Within r²SCAN+U, LiCu4FeO8 (F-43m) is found to have a shear modulus of 66 GPa and a Young's modulus of 174 GPa.
Within DFT-r2SCAN, CsTe4 (P21/c) is found to have a shear modulus of 7 GPa and a Young's modulus of 17 GPa.
Within DFT-r2SCAN, BaGe2O5 (Cmce) is found to have a shear modulus of 63 GPa and a Young's modulus of 159 GPa.
Within DFT-r2SCAN, TbNbRu2 (P4/mmm) is found to have a shear modulus of 66 GPa and a Young's modulus of 176 GPa.
Ba3Pd6Pb5 (Immm) was studied in DFT-r2SCAN, where its shear modulus equals 16 GPa and its Young's modulus equals 44 GPa.
Within r²SCAN+rVV10, orthorhombic LaScO3 (Pnma) is found to have a shear modulus of 88 GPa and a Young's modulus of 225 GPa.
Within r²SCAN+U, MnZr2O6 (C2/m) is found to have a shear modulus of 111 GPa and a Young's modulus of 284 GPa.
Sc2InS4 (C2/m) was studied in DFT-r2SCAN, where its shear modulus equals 25 GPa and its Young's modulus equals 65 GPa.
ordered CdTe0.25S0.75 (I-42m) was studied in r²SCAN+rVV10, where its shear modulus equals 15 GPa and its Young's modulus equals 42 GPa.
Within DFT-r2SCAN, MnFe4B2P (I4/mcm) is found to have a shear modulus of 122 GPa and a Young's modulus of 302 GPa.
Lu2AsTe (R-3m) was studied in DFT-r2SCAN, where its shear modulus equals 50 GPa and its Young's modulus equals 123 GPa.
K2BeF4 (Pnma) was studied in DFT-r2SCAN, where its shear modulus equals 19 GPa and its Young's modulus equals 48 GPa.
Within DFT-r2SCAN, Ti8ON4 (P-4m2) is found to have a shear modulus of 88 GPa and a Young's modulus of 232 GPa.
Within DFT-r2SCAN, Li2HgSnTe4 (I-42m) is found to have a shear modulus of 11 GPa and a Young's modulus of 29 GPa.
1T-MnO2 (P-3m1) was studied in r²SCAN+U, where its shear modulus equals 43 GPa and its Young's modulus equals 104 GPa.
Within r²SCAN+U, NaBi2FeO6 (R3) is found to have a shear modulus of 54 GPa and a Young's modulus of 141 GPa.